[PET-OMAD-S (machine-learned potential)] hexagonal Ga3Pd2Sc3Si in P-62m: cell volume per atom = 16.9 A^3/atom
[TM] tetragonal CaCuZn in P4/nmm: average DOS within approximately ±0.2 eV of the Fermi level = 0.496 states/eV per atom
[HSE06] orthorhombic CrNi2 in Cmcm: cell volume per atom = 10.5 A^3/atom
[r2SCAN] orthorhombic AuCsO in Cmcm: orientationally averaged electronic relative permittivity εr,∞ = 3.458
[PET-OMat-S (machine-learned potential)] Ag2LaInSi in I4mm: lowest ω_opt(Γ) (< 0 if imaginary) = 63.00 1/cm
[r²SCAN-L] NiB in Cmcm: average DOS within approximately ±0.2 eV of the Fermi level = 0.292 states/eV per atom, mean carrier speed at the Fermi energy = 4.643 10⁵ m/s
[SOGGA] TaVIr6Al4 in I4/mmm: formation energy per atom = -0.81 eV atom⁻¹
[mBEEF] monoclinic K2Li2O4Pt in C2/m: computed lowest direct bandgap = 1.789 eV